Calculated properties

According to r2SCAN+DMFT at 600 K with no U on the anions and a fixed double counting, Cs5Co9CuAs10 (I-4, #82) (double counting: fixed, bands: r2scan, kelvin: 600, wavelength: 5000) has a paramagnet's gap in DMFT's optics of 0.0 eV, a reflectance at 5000 nm by DMFT of 78 %, an absorption coefficient at 5000 nm by DMFT of 27.7 per μm, a weight of the conductivity under 0.5 eV by DMFT, as a share of the bands' of 95 %, a solar absorptance of a flat surface by DMFT of 59 % and a daylight transmittance of a metal's 10 nm film by DMFT of 52 %. According to PBEsol, ScC (Immm, #71) has a formation energy of -0.36 eV/atom. According to HSE06, SnGeSi4 (P2/m, #10) has a lattice thermal conductivity in its best direction at 300 K by the Boltzmann equation in HSE06 of 28.60 W/(m K). According to HSE06, SrHg3B4O10 (P1) has a calculated band gap of 3.78 eV. At the r2SCAN level, LiBeF3 (C2/c) shows a density of 2.59 g/cm³, an energy above competing phases of -1 meV/atom and a cohesive energy of 4.99 eV/atom. At the MPB, on r2SCAN with the gap of HSE06 level, SiSe2 (P-3m1, #164) shows a least pitch of two waveguides at 1550 nm of 1161 nm. According to r2SCAN, MnAs2 (I2_12_12_1, #24) has a volume of 22.3 Å³/atom. At the r2SCAN level, AgBe3AlO5 (R3m, #160) shows a shear modulus of 91 GPa and a Young's modulus of 238 GPa. According to fully quasi-harmonic phonons in HSE06 (with r2SCAN's k-mesh correction), NaCuO2 (C2/m, #12) has a mean linear thermal expansion at 300 K in the full quasi-harmonic approximation by HSE06 of 20.9 10⁻⁶/K. Experiment gives Tl2LaBr5 (Pnma) a density of 5.98 g/cm³ (single crystal, Ce-doped). At the r2SCAN+rVV10 level, Tl2LaBr5 (Pnma, #62) shows a density of 6.14 g/cm³, an energy above competing phases of -28 meV/atom and a cohesive energy of 3.70 eV/atom. According to r2SCAN+rVV10, Bi2SeS2 (Pnma, #62) has a density of 7.00 g/cm³, an energy above competing phases of 13 meV/atom and a cohesive energy of 3.23 eV/atom. According to r2SCAN+rVV10, InGeF6 (R-3, #148) has a calculated band gap of 0.00 eV. At the r2SCAN level, ScZr2C3 (C2/m, #12) shows a volume of 13.0 Å³/atom. At the r2SCAN+rVV10 level, the (010) Cs2HgSiTe4 surface (C2, #5) shows a surface energy of 0.16 J/m2. At the r2SCAN level, Hf6WO6N6 (R-3, #148) shows a bulk modulus of 252 GPa. According to r2SCAN, TlBaNbO4 (P212121) has a magnetic moment of 0.00 μB/atom.